Simulation summary

- EuGe2-type CaSi2, (11-20) face, 7.8 Å thick: PET-OMAD-S (machine-learned potential) surface energy γ 0.77 J/m^2
- PbSiC2 (R3m), (11-20) surface, 8.5 Å film: PBEsol+D3(BJ) (remark: doubtful: it includes the strain energy of another functional's geometry) surface energy γ 1.78 J/m^2
- rutile WO2, (100) face, 9.9 Å thick: BLYP (remark: doubtful: it includes the strain energy of another functional's geometry) surface energy γ 1.48 J/m^2
- orthorhombic Sr2PdO3 (Immm, orthorhombic), (001) face, 6.4 Å thick: PBEsol surface energy γ 0.69 J/m^2